formula & space group & case & theory & thermopower at 300 K for hole doping of 10²⁰ cm⁻³ within the constant scattering time approximation [μV K⁻¹] & p-type conductivity mass at 300 K and a doping level of 10²⁰ cm⁻³ [m_0] & p-type Fermi surface complexity factor N$_{v}$*K* at 10²⁰ cm⁻³ and 300 K & p-type PF_max (300 K, τ = 10 fs) [μW/(cm K²)] & best-axis power factor S²σ at optimal hole doping at 300 K for a relaxation time of 10 fs [μW/(cm K²)] & p-type power factor anisotropy at 300 K (best-axis peak over worst-axis value at the same doping) \\
\hline
YAgTe$_{2}$ & No. 113 & temperature: 300, bands: hse06, doping: 20 & Boltzmann transport at a constant relaxation time (r²SCAN's bands fitted to HSE06's, with spin-orbit coupling) & 95 & 0.46 & 2.0 & 5.5 & 5.6 & 1.0 \\